Randomly distributed Mg_Al substitutional defects in Al (No. 225) (N_defects/N_sites = 12.0/100) was studied in GGA-PBEsol, where its shortest distance from Mg to the nearest Mg equals 2.88 Å, its shortest distance from Mg to the nearest Al equals 2.84 Å and its shortest distance from Al to the nearest Al equals 2.78 Å.